According to RPBE on rescaled PBEsol geometries, adsorbed atomic F on the (111) surface of Al [Fm-3m] (unreconstructed, with the B step (close-packed, with a triangular microfacet), on the vicinal (332) surface with terraces 13.1 Å wide, one F per 8.5 Å of step, with F at the step, bonded to 1 Al of the step's edge) (remark: not checked against measurements) has an energy relative to its best terrace site of -0.37 eV.
According to GGA-PBEsol, the I adatom on the (100) surface of cubic copper (Cu) [#225] (unreconstructed vicinal (9 -1 1), [011] step edges, 11.4 Å wide terraces, linear coverage of one I per 7.6 Å of step, step site with Cu neighbours 2 terrace, 1 edge, 2 foot) (remark: not checked against measurements) has an energy relative to its best terrace site of 0.13 eV.
At the r2SCAN+rVV10 on rescaled PBEsol geometries level, the Cl adatom on the (110) surface of cubic ruthenium aluminide (RuAl) [#221] (Cl adsorbed at the step of unreconstructed (5 4 -1) (step line along [1-11], 10.9 Å terraces), one per 10.3 Å of step, bonded to 1 Ru of the step foot, 1 Ru of the terrace and 1 Ru of the step edge) (remark: not checked against measurements; run without spin, though a magnetic state may lie lower) shows an energy relative to its best terrace site of -0.05 eV.
At the r2SCAN+rVV10 on rescaled PBEsol geometries level, the H adatom on the (111) surface of cubic rhodium (Rh) [#225] (surface: vicinal (332) (unreconstructed), step: B (close-packed, triangular microfacet), terrace width: 12.3 Å, coverage: 1 H/8.0 Å of step, site: mid-terrace hcp hollow, coordination: 3 Rh_terrace) (remark: not checked against measurements; run without spin, though the metal is nearly magnetic) shows an energy relative to its best terrace site of 0.03 eV.
At the RPBE on rescaled PBEsol geometries level, the Cu adatom on the (100) surface of cubic titanium nitride (TiN) [#225] (surface: vicinal (501), unreconstructed, step direction: [010], terrace width: 10.5 Å, coverage: 1 Cu per 8.4 Å of step, site: terrace center, Ti neighbors: 2 (terrace)) (remark: not checked against measurements) shows an energy relative to its best terrace site of 0.00 eV.